Sn₂GeSe₃ in #156, neutral vacant Se site (Va(Se)) (site 3 of 3), 24-atom cell | DFT-PBEsol | average outward displacement of the defect's nearest neighbors -0.143 Å | largest displacement magnitude among host-lattice atoms 0.295 Å
Hf₃Zr₂S₄Se₆, nanosheet | DFT-r2SCAN | electron affinity (EA) 5.1 eV
rock-salt yttrium monoantimonide in #225 | DFT-r2SCAN | VRH shear modulus G 40.50 GPa | aggregate Young's modulus Y (VRH) 100.3 GPa | C11 152.5 GPa | C12 19.54 GPa | C44 28.73 GPa | isotropic Poisson ratio (VRH) 0.238
ScAgSe2 in P-3m1, Zn substituting for Ag, 1 in 9 | DFT-r2SCAN | a 3.895 Å | unit-cell edge length c 6.582 Å | average distance from the dopant site to its 6 nearest neighbors 2.793 Å | lattice volume change on a per-atom basis -0.893 %
Hf₂PtNiSi₂ in #160 | DFT-PBEsol | reciprocal of the direction-averaged inverse hole effective mass 0.717 m_0 | VRH shear modulus G 77.81 GPa | aggregate Young's modulus Y (VRH) 202.3 GPa | C11 272.0 GPa | C12 120.7 GPa | C13 110.6 GPa
VCrFeSi in #216, neutral vanadium on the Fe site, 32-atom cell | MS-B86bl (remark: doubtful) | total spin magnetic moment of the cell 5.01 μ_B
Be₁₂Pd in #139, neutral vacant Pd site (Va(Pd)), 52-atom cell | HSEsol | electronic density of states near the Fermi level (within about 0.4 eV) 0.145 states/eV per atom
Ga3PAsSb in Pmn21, Sn substituting for Ga (next to 1 As, 2 P and 1 Sb), 1 in 12 | DFT-PBEsol (remark: doubtful) | substitutional energy 1.1 eV
WSi₃O₈ in #21 | rev-vdW-DF2 (remark: doubtful: it includes the strain energy of another functional's geometry) | excess enthalpy over a mechanical mixture of I41/amd WO₂ and I41/amd SiO₂ 229.9 meV per atom
Pd₇Cu₅ (100) surface in #12, 7.2 Å film | DFT-PBEsol (remark: doubtful: the cells may differ in a second way, such as a distortion that only some of them made, so their differences needn't come from the stated change) | WF 5.1 eV
Pd₃Bi₂S₂ in #199 | vdW-DF2 | electronic density of states near the Fermi level (within about 0.4 eV) 0.283 states/eV per atom
Mn₂NiAl₃ in #123 | DFT-PBEsol | compression modulus 150 GPa
InSnCrF₆ in #143, nanosheet, 1 layer | rev-vdW-DF2 | calculated bandgap energy 2.1 eV
CsNaHgTe2 in I-4m2 | WC | reciprocal of the direction-averaged inverse hole effective mass 0.172 m_0 | C11 41.23 GPa | C12 11.50 GPa
In₅GaSe₃S₃ in #8 | optPBE-vdW | me* 0.14 m_0
ZrNb₂Te₆ in #12, nanosheet, 1 layer | optB86b-vdW (remark: doubtful: the cells may differ in a second way, such as a distortion that only some of them made, so their differences needn't come from the stated change) | electronic density of states near the Fermi level (within about 0.2 eV) 0.757 states/eV per atom